HSE06 predicts that a Si atom (bonded to 2 O at 1.65 Å and 2 Si at 2.31 to 2.37 Å; 0.6 Å into the amorphous SiO2 from the interface) in a stack of SiO2 on Si(001) (model 3) (remark: one small model of the interface) has an IAO-derived net atomic charge q(Si) in the ground state of 1.05 e.